Calculated properties

crystal	symmetry	method	m*_e along the lightest axis [m0]	heaviest principal electron mass [m0]	energy separation to the next conduction band at the CBM [eV]	minimum CB to CB+1 separation ΔE_min around the CBM [eV]	abs(E_c↑ − E_c↓) [eV]	minimum eigenvalue of the hole effective-mass tensor [m0]
tetragonal AgMg2InTe4	I-42m	r2SCAN+rVV10	0.17	0.20	1.09	1.03	0.00	0.75